Computed values

When a free-standing (100) film of 2 cation layers cut from polar orthorhombic (Pca21) Hf0.5Zr0.5O2 (polar axis c, Hf and Zr in alternate planes, with 2 H2O taken up on each face per 26 Å² cell) is calculated with one-shot HSE06 on r2SCAN+rVV10 orbitals and geometries (remark: not checked against measurements), the ΔE vs. bulk m-phase (P21/c) and free H2O at 0 K is 74.2 meV per cation and the E_rel of the parent crystal (reference: bulk monoclinic P21/c) is 66.1 meV per cation.

We ran one-shot HSE06 on r2SCAN+rVV10 orbitals and geometries on a free-standing (110) film of 8 cation layers cut from monoclinic (P21/c) ZrO2 (with 2 H2O taken up on each face per 39 Å² cell) (remark: not checked against measurements) and found that its ΔE vs. bulk m-phase (P21/c) and free H2O at 0 K is 51.0 meV per cation.

When a Pbcn HfO2 (001) slab in vacuum (6 cation layers) (reference cell for hkl: 4.9 × 5.7 × 5.2 Å, adsorbate loading per face: 2 H2O per 28 Å²) is calculated with r2SCAN+rVV10 (remark: not checked against measurements), the ΔE vs. bulk m-phase (P21/c) and free H2O at 0 K is 58.6 meV per cation and the E_rel of the parent crystal (reference: bulk monoclinic P21/c) is 120.4 meV per cation.